First-principles data

near-interfacial (V_O + NH) defect in a-SiO₂/a-InGaZnO₄ heterostructure model 2, depth in a-SiO₂ = 1.7 Å, relative to interface 1; DFT (r2SCAN) (remark: one site in one model; not checked against measurements); binding energy with respect to a gas-phase NH radical, positive when bound, with charge q = 0 before and after 7.01 eV; binding energy with respect to the gas-phase NH radical (positive when bound) for EF at the conduction band edge of amorphous InGaZnO₄ 7.01 eV